Computed values

PBEsol gives the InPdTi (10-10) surface [P6_3/mmc] (4.0 Å thick film) a surface energy of 1.72 J/m². r2SCAN+rVV10+SOC predicts that the Cu5Au4Pt (101) surface [P4/mmm] (11.0 Å thick film) (remark: doubtful: it includes the strain energy of another functional's geometry) has a surface energy of 1.86 J/m². AM05 gives the (101) surface of Ta2Ru3Al [P4/mmm] (11.8 Å film) (remark: doubtful: it includes the strain energy of another functional's geometry) a surface energy of 3.35 J/m². PBEsol+SOC predicts that the (101) surface of Co2ZnAl3 [P4/mmm] (5.5 Å film) has a surface energy of 2.08 J/m². PBEsol predicts that the (100) surface of In4AlPSb4 [Imm2] (6.7 Å film) has a surface energy of 0.49 J/m². TM predicts that the ZrHf3C2N2 (010) surface [C2/m] (8.1 Å thick film) (remark: doubtful: it includes the strain energy of another functional's geometry) has a surface energy of 3.52 J/m². rVV10 predicts that the (110) surface of Ca3SiO4Br2 [P-1] (8.8 Å film) (remark: doubtful: it includes the strain energy of another functional's geometry) has a surface energy of 0.80 J/m². MS-PBEl predicts that the Sn2Sc6O (111) surface [Fm-3m] (20.5 Å thick film) (remark: doubtful: it includes the strain energy of another functional's geometry) has a surface energy of 1.11 J/m². r²SCAN predicts that the Ni4SrP2 (100) surface [Cmmm] (9.7 Å thick film) has a surface energy of 1.45 J/m². vdW-DF gives the Zn5Se3Te2 (11-20) surface [R3m] (6.2 Å thick film) (remark: doubtful: it includes the strain energy of another functional's geometry) a surface energy of 0.39 J/m². HSE06 gives the NiPS (010) surface [P2_1/c] (10.9 Å thick film) (remark: doubtful: it includes the strain energy of another functional's geometry) a surface energy of 0.28 J/m². PBEsol gives the Cu2Ag3 (110) surface [P4mm] (6.1 Å thick film) a surface energy of 1.28 J/m².